Simulation summary

GGA-PBEsol run on hexagonal In3 La3 Rh1 Sn2 (P-62m, #189) finished: bulk modulus K = 70 GPa
PET-MAD-S 1.6 (machine-learned potential) run on AgHg2InS4 (I-42m) finished: volume per atom = 25.3 Å³/atom